Simulation summary

compound  space group  case  method  remark  result
zinc-blende ZnSe  F-43m  Sn on Zn's site, net spin 1 μB at charge +1 and 0 μB at charge 0  HISS  such values missed their lab check  reorganisation energy λ for q = +1, starting at the q = 0 equilibrium geometry 0.45 eV; Huang–Rhys S of the final charge state +1 after a vertical transition at the geometry of charge state 0 22; 1D effective phonon energy ħΩ, charge +1, +1/0 CCD 19 meV; reorganisation energy λ for q = 0, starting at the q = +1 equilibrium geometry 0.48 eV; Huang–Rhys S of the final charge state 0 after a vertical transition at the geometry of charge state +1 24; 1D effective phonon energy ħΩ, charge 0, +1/0 CCD 19 meV
am-SiO2 with a surface concentration of 4.1 Si-CH3 moieties per nm²  -  surface O atom (bonded to Si; 4.1 Å below the adsorbate-free surface's top heavy atom) beside intact adsorbed OH, surface concentration Γ = 0.69 nm⁻²  r²SCAN+rVV10  one small patch, and a learned potential made the glass; at best metastable, as a reacted form is lower; a bond of the surface opens  O–Si bond length 1.65 Å
thermal Ir ALD on Ir(100) using CpIr(CO)2 followed by CH3OH  -  doses: 10 Pa for 2 s then 100 Pa for 10 s, with 5 s purges  a mean-field microkinetic model on RPBE//rev-vdW-DF2 (worse than guessing on published processes)  this model missed its lab check; the precursor already loosens a ligand as it lands; the model has no sink for the precursor's carbon, so any that stays limits growth; no growth of Ir, with solid C favoured; that may be false, as this functional puts deposition too far uphill  net Ir deposition per ALD cycle at 100 °C 0.00 atoms/nm²; net Ir deposition per ALD cycle at 200 °C 0.00 atoms/nm²; net Ir deposition per ALD cycle at 400 °C 0.00 atoms/nm²
unsupported (111) nanosheet comprising 6 cationic layers of orthorhombic Pca21-ZrO2  -  polar axis c, with 1 × (OH⁻ added on the positive face and H⁺ added on the negative face), doped with 1 Al for Zr and 1 interstitial H per 46 Å² cell, dopants in the outermost cation layer at the polarization's positive face  PBEsol on r²SCAN+rVV10 geometries  the same calculation in r2SCAN+rVV10 missed its lab check  dopant segregation energy referenced to the central layers of the film (negative values favour segregation) -1.155 eV per Al
C_Si near the interface of SiO2 on polar 4H-SiC faces, structure model 3  -  depth 1.7 Å in a-SiO2 from interface 1 with the Si face (0001) of 4H-SiC, site with 4 O neighbours  TASK  one site in one model; one charge is only metastable; the same calculation in HSE06 missed its lab check  defect level (0/-1) above E_V of 4H-SiC 3.53 eV
amorphous indium gallium zinc oxide with an atomic ratio of In:Ga:Zn = 2:1:3  -  O atom (bonded to 4 Zn at 1.96 to 2.03 Å), no defects, quench #4  LAK on r²SCAN geometries  such values missed their lab check; a learned potential made the glass  C_Q (e²qQ/h) of ¹⁷O 3.40 MHz
gaseous V(NtBu)I3  -  name: (tert-butylimido)triiodovanadium  binary-encounter-Bethe (BEB) theory on G0W0 levels//ωB97X-D3(BJ)  not checked against measurements  total electron-impact ionization cross section Q_ion(70 eV) 33.4 Å²; total electron-impact ionization cross section Q_ion(100 eV) 31.5 Å²; total electron-impact ionization cross section Q_ion(200 eV) 24.0 Å²; total electron-impact ionization cross section Q_ion(500 eV) 13.7 Å²; total electron-impact ionization cross section Q_ion(1000 eV) 8.19 Å²
amorphous In-Ga-Zn oxide (In:Ga:Zn = 3:1:1)  -  O atom (bonded to 1 In and 3 Ga; 2.52 Å from the defect) at an O vacancy (charge 0; the missing O was bonded to 1 In and 2 Ga; nearest metals In at 1.4 Å, Ga at 1.8 Å, Ga at 2.3 Å, In at 3.5 Å and In at 3.5 Å)  LAK on r²SCAN geometries  such values missed their lab check; a learned potential made the glass; it may ionize in a larger cell; the sign means little, as η is near 1  C_Q (e²qQ/h) of ¹⁷O 2.32 MHz